We ran r2SCAN+rVV10 on a vacuum-separated Hf0.5Zr0.5O2 (111) slab containing 2 cation layers and constructed from the monoclinic structure (space group P21/c) (layered order with Hf and Zr each on every other plane, no surface passivation) (remark: not checked against measurements; the k-mesh can miss a band edge) and found that its electron affinity (from the bulk band edge, mean of both faces) is 3.00 eV.

When CoF adsorbed on Co/Si-terminated CoSi(100) is calculated with optB88-vdW//rev-vdW-DF2 (remark: the same calculation in rev-vdW-DF2 missed its lab check), the formation energy (against Co(s), HF(g) and H2(g)) is -0.13 eV.

We ran CCSD(T)//ωB97X-D3(BJ) on electron-impact dissociative attachment of RhCl2Br gas forming RhClBr and Cl⁻ (remark: not checked against measurements; a ground state's spin is unsure) and found that its thermochemical threshold energy at 0 K is -1.34 eV.

When slip by 1/6[11-2] on (111) in ZnS (F-43m) (in the glide set, under 3% tensile strain along the plane's normal, counting the work against that constant stress) is calculated with DFT (r2SCAN), the slip vector length is 2.201 Å.

We ran RPBE on r2SCAN geometries on Al-site Ga (Ga_{Al}) in scandium trialuminide (No. 221) (chemical potentials bounded by the elemental phases or spontaneous vacancy formation, competing compounds not considered) (remark: not checked against measurements) and found that its solution energy (Al-rich, Ga from bulk Ga) is -0.03 eV and its solution energy (Sc-rich, Ga from bulk Ga) is -0.61 eV.

When the etch step (*O)3SiBr + H2O(g) → (*O)3Si(OH) + HBr(g) (H2O replacing Br) on hydroxylated α-cristobalite SiO2(101) (4.9 OH/nm², single silanols) (simulation box with 1.63 nm² in-plane area) is calculated with HSE06-D3(BJ)//r2SCAN+rVV10, the lowest unoccupied level of the slab (after the step, with any gaseous product gone, relative to vacuum) is -1.45 eV.

We ran r2SCAN+rVV10 on adsorbed NH2 on a bare α-Al2O3 (0001) surface (associative (non-dissociative) adsorption at 0.73 nm⁻²) (remark: not checked against measurements) and found that its adsorption energy (negative if bound) is -1.72 eV.

We ran PBEsol ΔSCF on r2SCAN+rVV10 geometries on a surface Ru atom (bonded to 6 Al and 4 Ru, and to W of the adsorbate; 0.1 Å above the adsorbate-free surface's top heavy atom) beside reacted WF6 (split into F4W (on Al and Ru) and 2 × F (on Al and Ru)) on clean RuAl(110) surface (adsorbate coverage of 1.00 per nm²) (remark: its lab check passed, but had no case like this; other products may be lower) and found that its core-level Ru 3d5/2 binding-energy shift (relative to the substrate's own line) is 0.72 eV.

We ran hybrid DFT (HSE06) on C-site Pt (Pt_{C}) in 3C-silicon carbide (charge-neutral) (remark: from a small supercell, whose images affect the defect strongly) and found that its distance from Pt to Si (the 3 nearest Si) is 2.25 Å, its stretching force constant between Pt and Si (the 3 nearest Si) is 13.6 eV/Å², its distance from Pt to Si (the 4th nearest Si) is 2.28 Å and its stretching force constant between Pt and Si (the 4th nearest Si) is 12.7 eV/Å².

When gaseous MoBr4 (name: molybdenum tetrabromide) is calculated with ωB97M-V//ωB97X-D3(BJ) (remark: not checked against measurements), the adiabatic ionization energy is 8.63 eV, the vertical electron affinity is 2.35 eV, the adiabatic electron affinity is 3.06 eV and the anion vertical detachment energy is 3.64 eV.

We ran r2SCAN+rVV10 on a vacuum-separated ZrO2 (011) slab containing 8 cation layers and constructed from the monoclinic structure (space group P21/c) (1 × (2 N replacing 3 O) per surface in a 38 Å² cell) (remark: not checked against measurements) and found that its mean bond length in cation layer 1 (counted from the surface, mean of both faces) is 2.085 Å, its mean bond length in cation layer 2 (counted from the surface, mean of both faces) is 2.142 Å, its mean bond length in cation layer 3 (counted from the surface, mean of both faces) is 2.147 Å and its mean bond length in cation layer 4 (counted from the surface, mean of both faces) is 2.138 Å.

We ran LAK on r2SCAN geometries on an H atom (neighbours Ga at 1.64 Å (which has 4 O), In at 1.80 Å (5 O); nearest O at 2.31 and 2.56 Å) at interstitial H (charge -1; as H on metal; nearest metals Ga at 1.6 Å, In at 1.8 Å, Ga at 3.3 Å, In at 3.3 Å and In at 3.5 Å) in amorphous oxide of In and Ga in the atomic ratio 1:1 (remark: such values missed their lab check, which had only other elements; a learned potential made the glass; usually not the lowest form at this charge; includes a lasting rearrangement of the glass) and found that its quadrupole coupling C_Q of ²H is 0.109 MHz and its field-gradient asymmetry η is 0.09.